First-principles data

Task: estimate the DFT (r2SCAN) result for a substitutional zinc impurity at the palladium site (next to 2 Co and 10 Pd) in CoPd₇ intermetallic in No. 225 (1 out of 28).
Answer: density of states within about 0.4 eV of the Fermi level 0.902 states/eV per atom, spin polarisation near the Fermi level -39.80 %, net spin moment of the cell 18.26 μB and largest spin moment on one atom 2.402 μB

Q: What does WC give for the (10-10) surface of LiSnS2 in R-3m (6.5 Å film) (remark: doubtful)?
A: The work function is 4.45 eV.

Q: What does DFT (r2SCAN) give for rock-salt LuSe in Fm-3m?
A: The bulk modulus is 93 GPa.

Task: estimate the BEEF-vdW result for a substitutional cobalt impurity at the platinum site (14-fold site) in CaSc₂Pt₃ intermetallic in No. 123 (1 out of 12).
Answer: density of states within about 0.4 eV of the Fermi level 0.553 states/eV per atom